DFT results

Compound & Space group & Theory & Bulk modulus [GPa] \\
\hline
Ga2Al4N3As3 & #25 & GGA-PBEsol & 113 \\
VNbO5 & #129 & PET-OMat-S+D3(BJ) (machine-learned potential) & 57 \\
CaRu2Al3 & #123 & PET-OMAD-S (machine-learned potential) & 107 \\
HfTiVN3 & #156 & HISS & 265 \\
CaRu2BGe2 & #123 & GGA-PBEsol & 148 \\
NaCdI3 & #12 & r2SCAN+D3(BJ) & 18 \\
Ti3Mo & #38 & PET-OMat-S (machine-learned potential) & 127 \\
CaAlNi4 & #216 & HSE & 128 \\
AgMgInSe3 & Cm & GGA-PBEsol & 51 \\
NaRhTe2 & P-3m1 & PET-OMat-S (machine-learned potential) & 47 \\
GaAlP2 & #11 & PET-OMAD-S (machine-learned potential) & 74 \\
LiO8 & #2 & r2SCAN+D3(BJ) & 37 \\